{"formula": "Fe3GaPb2", "sg": "P6/mmm", "xc": "r2SCAN meta-GGA", "ρ [g/cm³]": 9.709, "average distance from each atom to its closest neighbor [Å]": 2.674, "lattice constant a [Å]": 5.222, "c [Å]": 4.720, "average of the 9 shortest interatomic distances from the Pb site [Å]": 2.872}
{"formula": "PdPtNi2", "sg": "P4/mmm", "xc": "r2SCAN meta-GGA", "ρ [g/cm³]": 13.37, "average distance from each atom to its closest neighbor [Å]": 2.611, "lattice constant a [Å]": 3.827, "c [Å]": 3.553, "average of the 12 shortest interatomic distances from the Pd site [Å]": 2.643}
{"formula": "FeP", "sg": "Cmcm", "xc": "r2SCAN meta-GGA", "ρ [g/cm³]": 6.607, "average distance from each atom to its closest neighbor [Å]": 2.338, "lattice constant a [Å]": 2.697, "lattice constant b [Å]": 8.514, "c [Å]": 3.801, "average of the 7 shortest interatomic distances from the Fe site [Å]": 2.346, "lab value": "FeP (Pnma): density 6.187 g/cm³ (X-ray)"}
{"formula": "Cd3Mg2STe4", "sg": "R3m", "xc": "r2SCAN meta-GGA", "ρ [g/cm³]": 4.751, "average distance from each atom to its closest neighbor [Å]": 2.711, "lattice constant a [Å]": 4.517, "c [Å]": 55.09, "average of the 4 shortest interatomic distances from the Mg site [Å]": 2.737}
{"formula": "CsAgF2", "sg": "R-3m", "xc": "r2SCAN meta-GGA", "ρ [g/cm³]": 3.908, "average distance from each atom to its closest neighbor [Å]": 2.260, "lattice constant a [Å]": 4.393, "c [Å]": 21.27, "average of the 6 shortest interatomic distances from the Cs site [Å]": 2.955}
{"formula": "RuLiZn2", "sg": "P4/mmm", "xc": "r2SCAN meta-GGA", "ρ [g/cm³]": 7.535, "average distance from each atom to its closest neighbor [Å]": 2.578, "lattice constant a [Å]": 4.116, "c [Å]": 3.105, "average of the 12 shortest interatomic distances from the Li site [Å]": 2.689}
{"formula": "CdGe2Br6", "sg": "C2/m", "xc": "r2SCAN+rVV10", "ρ [g/cm³]": 4.676, "average distance from each atom to its closest neighbor [Å]": 2.797, "lattice constant a [Å]": 17.11, "lattice constant b [Å]": 3.987, "c [Å]": 7.833, "angle between the a and c axes of the conventional cell [degrees]": 101.6}
{"formula": "MgZn4Se2Te3", "sg": "I-4m2", "xc": "r2SCAN meta-GGA", "ρ [g/cm³]": 5.100, "average distance from each atom to its closest neighbor [Å]": 2.577, "lattice constant a [Å]": 4.249, "c [Å]": 29.81, "average of the 4 shortest interatomic distances from the Zn site [Å]": 2.601}
{"formula": "ZnCN2", "sg": "R-3m", "xc": "HSE06 hybrid DFT", "ρ [g/cm³]": 4.048, "average distance from each atom to its closest neighbor [Å]": 1.465, "lattice constant a [Å]": 3.269, "c [Å]": 14.02, "average of the 6 shortest interatomic distances from the Zn site [Å]": 2.191}
{"formula": "RuRh2Pt", "sg": "I4/mmm", "xc": "r2SCAN meta-GGA", "ρ [g/cm³]": 14.86, "average distance from each atom to its closest neighbor [Å]": 2.702, "lattice constant a [Å]": 3.822, "c [Å]": 7.680, "average of the 12 shortest interatomic distances from the Ru site [Å]": 2.707}
{"formula": "CaGeSi", "sg": "Imma", "xc": "GGA-PBEsol", "ρ [g/cm³]": 4.034, "average distance from each atom to its closest neighbor [Å]": 2.823, "lattice constant a [Å]": 5.231, "lattice constant b [Å]": 5.724, "c [Å]": 7.741, "average of the 6 shortest interatomic distances from the Ge site [Å]": 2.780}
{"formula": "Mo2WH3", "sg": "Cmcm", "xc": "r2SCAN meta-GGA", "ρ [g/cm³]": 12.01, "average distance from each atom to its closest neighbor [Å]": 2.058, "lattice constant a [Å]": 8.743, "lattice constant b [Å]": 5.049, "c [Å]": 4.746, "mean W–neighbor distance (6 nearest neighbors) [Å]": 2.058}